Calculated properties

## tetragonal Ag5SbO4Se in P4/nmm, no. 129
DFT-LDA results
density of electronic states g(E) within roughly 0.4 eV on either side of the Fermi level: 0.129 states/eV per atom

## tetragonal La5Ag2Sn in I4/mcm, no. 140
SCAN+rVV10 results
density of electronic states g(E) within roughly 0.4 eV on either side of the Fermi level: 1.163 states/eV per atom

## hexagonal Mn5Si3 in P6_3/mcm, no. 193
r2SCAN meta-GGA results
remark: doubtful: the average over energy may be far from the value at the Fermi level itself, and can even change the other way
density of electronic states g(E) within roughly 0.4 eV on either side of the Fermi level: 0.937 states/eV per atom

## trigonal Ge3Sn8C in P3m1, no. 156, biaxial ε∥ = +3%, (0001) plane
HSE06 hybrid DFT results
density of electronic states g(E) within roughly 0.4 eV on either side of the Fermi level: 0.105 states/eV per atom

## Sc6CuAuAl4 in I4/mmm
HSEsol results
density of electronic states g(E) within roughly 0.4 eV on either side of the Fermi level: 0.418 states/eV per atom

## hexagonal Sc5Ge3 in P6_3/mcm, no. 193, +2.4% axial strain in the [1-100] direction
r2SCAN meta-GGA results
density of electronic states g(E) within roughly 0.4 eV on either side of the Fermi level: 0.598 states/eV per atom
E_strain: 6.658 meV per atom
uniaxial tensile stress (negative in compression): 4.329 GPa

## monoclinic Ti7C2N5 in C2/m, no. 12, under 4 GPa pressure
TPSS results
density of electronic states g(E) within roughly 0.4 eV on either side of the Fermi level: 0.369 states/eV per atom

## trigonal MoZrSeTe3 in P3m1, no. 156, +1.5% [11-20]/[0001] shear strain
r2SCAN+rVV10 results
density of electronic states g(E) within roughly 0.4 eV on either side of the Fermi level: 0.274 states/eV per atom
E_strain: 0.172 meV per atom
shear stress τ: 0.130 GPa

## cubic niobium diselenide in Pa-3, no. 205
vdW-DF3-opt2 results
density of electronic states g(E) within roughly 0.4 eV on either side of the Fermi level: 1.151 states/eV per atom
total energy per atom referenced to the 2H (trigonal prismatic) polymorph: 430.8 meV per atom

## Au6Si2O7 in P2/c
AM05 results
density of electronic states g(E) within roughly 0.4 eV on either side of the Fermi level: 0.224 states/eV per atom

## orthorhombic HfTiCr4 in Pmma, no. 51
r2SCAN+rVV10 results
density of electronic states g(E) within roughly 0.4 eV on either side of the Fermi level: 0.619 states/eV per atom

## orthorhombic TiCo6Pt5 in Cmmm, no. 65, lattice parameters set to TiCo6Al5 values
r2SCAN meta-GGA results
remark: doubtful
density of electronic states g(E) within roughly 0.4 eV on either side of the Fermi level: 0.895 states/eV per atom
DOS spin polarization near EF: -64.81 %
largest local magnetic moment (spin contribution): 1.845 Bohr magnetons

## trigonal TiWS2Se2 in P-3m1, no. 164, (0001) plane strained biaxially by +1%, remaining dimensions unchanged
HISS results
density of electronic states g(E) within roughly 0.4 eV on either side of the Fermi level: 0.174 states/eV per atom

## trigonal HfPtVS6 in P-31m, no. 162
r2SCAN+D3(BJ) results
density of electronic states g(E) within roughly 0.4 eV on either side of the Fermi level: 0.291 states/eV per atom
DOS spin polarization near EF: 81.44 %
largest local magnetic moment (spin contribution): 1.200 Bohr magnetons
E − E(P312 ordering): -17.35 meV per atom

## orthorhombic CuInSbS4 in Imma, no. 74
PBEsol+D3(BJ) results
density of electronic states g(E) within roughly 0.4 eV on either side of the Fermi level: 0.304 states/eV per atom

## rhombohedral FeIn2SnO6 in R-3, no. 148, ferromagnetic order
BEEF-vdW results
density of electronic states g(E) within roughly 0.4 eV on either side of the Fermi level: 0.327 states/eV per atom
DOS spin polarization near EF: -90.97 %
largest local magnetic moment (spin contribution): 3.698 Bohr magnetons

## FePt5 in Cmmm, spins alternating (110) planes
N12 results
density of electronic states g(E) within roughly 0.4 eV on either side of the Fermi level: 1.143 states/eV per atom
largest local magnetic moment (spin contribution): 3.056 Bohr magnetons

## orthorhombic HfRuGe in Pnma, no. 62, biaxial ε∥ = -1%, (100) plane
r2SCAN+SOC results
density of electronic states g(E) within roughly 0.4 eV on either side of the Fermi level: 0.368 states/eV per atom

## tetragonal Sb8O8Te3S in P4/mmm, no. 123
SG4 results
density of electronic states g(E) within roughly 0.4 eV on either side of the Fermi level: 0.136 states/eV per atom

## tetragonal TiMnCo4Pb2 in P4/nmm, no. 129
GGA-PBEsol results
density of electronic states g(E) within roughly 0.4 eV on either side of the Fermi level: 0.531 states/eV per atom
DOS spin polarization near EF: 19.72 %
largest local magnetic moment (spin contribution): 3.374 Bohr magnetons

## trigonal V5S4Se6 in P3m1, no. 156, -1.2% axial strain in the [1-100] direction
rev-vdW-DF2 results
density of electronic states g(E) within roughly 0.4 eV on either side of the Fermi level: 0.659 states/eV per atom
E_strain: 1.218 meV per atom
uniaxial tensile stress (negative in compression): -1.762 GPa

## trigonal BaLuP2O8 in P-3m1, no. 164, biaxial ε∥ = -1%, (0001) plane
r2SCAN meta-GGA results
density of electronic states g(E) within roughly 0.4 eV on either side of the Fermi level: 0.770 states/eV per atom
E_strain: 1.480 meV per atom
average in-plane normal stress (+ tensile, − compressive): -1.568 GPa

## orthorhombic Co6Sn5Al in Cmmm, no. 65, ferromagnetic order
DFT-LDA results
density of electronic states g(E) within roughly 0.4 eV on either side of the Fermi level: 0.806 states/eV per atom
DOS spin polarization near EF: -27.06 %
largest local magnetic moment (spin contribution): 0.504 Bohr magnetons

## paramontroseite vanadium dioxide in Pnma, no. 62, biaxial ε∥ = -2.4%, (010) plane
vdW-DF-C09 results
density of electronic states g(E) within roughly 0.4 eV on either side of the Fermi level: 0.514 states/eV per atom
DOS spin polarization near EF: 86.21 %
largest local magnetic moment (spin contribution): 0.985 Bohr magnetons

## Hf3Zr2MnGaSb2 in Amm2, spins ferromagnetic
vdW-DF results
density of electronic states g(E) within roughly 0.4 eV on either side of the Fermi level: 0.612 states/eV per atom
DOS spin polarization near EF: 11.39 %
largest local magnetic moment (spin contribution): 3.687 Bohr magnetons

## Sn6GePb5 in P3m1
WC results
density of electronic states g(E) within roughly 0.4 eV on either side of the Fermi level: 0.273 states/eV per atom

## monoclinic Cu2SiSe3 in Cm, no. 8, Cm ordering, 50% unlike pairs
rSCAN results
density of electronic states g(E) within roughly 0.4 eV on either side of the Fermi level: 0.252 states/eV per atom

## orthorhombic WNi3 in Pmmn, no. 59
HSE06 hybrid DFT results
density of electronic states g(E) within roughly 0.4 eV on either side of the Fermi level: 0.402 states/eV per atom
modulus of rigidity (Hill average): 108.8 GPa
E_Hill: 288.1 GPa
Poisson's ratio (Voigt–Reuss–Hill average): 0.324
longitudinal sound velocity vl (polycrystalline): 5.667 km/s
polycrystalline shear wave velocity: 2.892 km/s

## trigonal CaMg2Hf9N3 in P-3m1, no. 164
DFT-LDA results
density of electronic states g(E) within roughly 0.4 eV on either side of the Fermi level: 0.617 states/eV per atom

## tetragonal FeIr6Al in P4/mmm, no. 123, parallel spin configuration
DFT-LDA results
density of electronic states g(E) within roughly 0.4 eV on either side of the Fermi level: 0.948 states/eV per atom
DOS spin polarization near EF: 15.65 %
largest local magnetic moment (spin contribution): 1.916 Bohr magnetons

## AlZr5C6 in C2/m
GGA-PBEsol results
density of electronic states g(E) within roughly 0.4 eV on either side of the Fermi level: 0.335 states/eV per atom

## monoclinic Sc3CrN4 in P2/c, no. 13
r2SCAN meta-GGA results
remark: not the ground state
density of electronic states g(E) within roughly 0.4 eV on either side of the Fermi level: 0.081 states/eV per atom
DOS spin polarization near EF: 68.84 %
largest local magnetic moment (spin contribution): 2.789 Bohr magnetons